Crystal, Symmetry, Case, Method, Remark, Result, expt.
ZrTi3O8, #8, "neutral O_i, 36-atom cell, from the pure elements", MACE-MPA-0+D3(BJ) (machine-learned potential), -, E_form 0.80 eV, -
aluminum orthoniobate(010), #60, 16.9 Å film, HSE06 hybrid DFT, -, VBM depth below vacuum 7.89 eV, -
Mg3Zn3S5Se, #156, "neutral Zn_Mg (site 3 of 3), 36-atom cell, from the pure elements", r2SCAN meta-GGA, -, E_form 1.37 eV, -
NaAg2SbS4, #121, -, DFT-LDA, -, ΔH_f -0.38 eV/atom, -
Si5C4Ge, #8, "N_C (site 4 of 4), 12.5% N", DFT-LDA, -, mean density of states in a window of roughly ±0.4 eV centred on E_F 0.135 states/eV per atom, -
Bi2Te2Se, #166, -, HSE06 hybrid DFT, -, calculated lowest direct bandgap 0.376 eV, band gap 0.3 eV
ZnCdIn4O8, #216, "neutral Cd_i, 28-atom cell", DFT (PBEsol), -, calculated largest energy gap near the Fermi level 0.523 eV; calculated occupied-unoccupied gap 0.000 eV, -
Rb2AgSbCl6, Fm-3m, -, DFT-LDA, -, ΔH_f -1.43 eV/atom, -
MgHf2N3I, #123, -, MACE-MPA-0 (machine-learned potential), -, ΔH_f -1.31 eV/atom, -
InGaTe2, #23, -, DFT-LDA, doubtful: the cell and its end members may not have kept one structure, "E_mix (ref. InTe and GaTe, both I4/mcm) 8.217 meV per atom", -
Au4N3Br2Cl, #5, -, DFT (PBE), doubtful: the cell and its end members may not have kept one structure, "E_mix (ref. Au4N3Cl3 and Au4N3Br3, both C2) 5.914 meV per atom", -
NbMo5, Cmmm, "(010) surface, 6.7 Å film", DFT (PBEsol), -, mean density of states in a window of roughly ±0.2 eV centred on E_F 0.946 states/eV per atom, -